DFT results

Calculations on the (010) HfZn<sub>2</sub>O<sub>4</sub> surface (Pbam, #55) (film thickness 14.4 Å) with r2SCAN yield an avg. NN distance r<sub>NN</sub> of 1.946 angstrom, a film thickness (nucleus to nucleus) of 12.35 angstrom and a minimum distance between any two atoms of 1.872 angstrom.
With r2SCAN+SOC, we obtain for the (100) Zn<sub>5</sub>Cu<sub>4</sub>Ba<sub>2</sub> surface (C2/m, #12) (film thickness 15.3 Å) a calculated energy gap of 0.0 eV.
Calculations on the (10-10) Au<sub>5</sub>Y<sub>3</sub> surface (P-62m, #189) (film thickness 12.6 Å) with PBEsol yield an E<sub>vac</sub> − E<sub>F</sub> of 3.6 eV.
With MACE-MPA-0 (machine-learned potential), we obtain for Al<sub>2</sub>SiSe (I-42d, #122) a ΔE<sub>f</sub> of -0.3 eV per atom.
With r2SCAN, we obtain for cadmium germanium phosphide chalcopyrite a Hill shear modulus of 39.22 GPa, a Hill-averaged Young's modulus of 100.1 GPa, an elastic constant C<sub>11</sub> of 113.4 GPa, an elastic constant C<sub>12</sub> of 53.95 GPa, an elastic constant C<sub>13</sub> of 58.58 GPa and an elastic constant C<sub>33</sub> of 100.6 GPa.
With HISS, we obtain for AuCaBaO<sub>2</sub>Cl (P2/m, #10) a calculated energy gap of 4.0 eV.
Calculations on the (11-20) SnV<sub>2</sub>O<sub>6</sub> surface (P-31m, #162) (film thickness 4.9 Å) with r2SCAN yield a maximum local spin moment of 0.000 Bohr magnetons.
With PBEsol+DMFT, we obtain for S<sub>F</sub> in CrSrF<sub>4</sub> (I4/mcm, #140) (1 of 16 replaced) a largest local d moment surviving at long times in the paramagnet of 3.954 Bohr magnetons and a max. d-shell μ<sub>inst</sub> of 4.002 Bohr magnetons.
With MACE-MPA-0 (machine-learned potential), we obtain for the (100) surface of CaPd4Bi2 (P42/mnm) (8.0 Å film) a specific surface energy of 0.7 J/m^2.
With r2SCAN-L, we obtain for Ca<sub>Sc</sub> (site 1 of 2) in cubic scandia (Ia-3, #206) (1 of 16 replaced) (remark: doubtful: it includes the strain energy of another functional's geometry) an energy of substitution of 4.0 eV.
Calculations on V<sub>Sr</sub>[0] in Rh<sub>4</sub>SrP<sub>3</sub> (P4/mmm, #123) (32-atom host supercell) with PBEsol yield a mean density of states in a window of roughly ±0.4 eV centred on E<sub>F</sub> of 0.361 states/eV per atom.
With PBEsol, we obtain for the (0001) Ag<sub>3</sub>Te surface (P6<sub>3</sub>/mmc, #194) (film thickness 4.7 Å) a VBM depth below vacuum of 4.1 eV.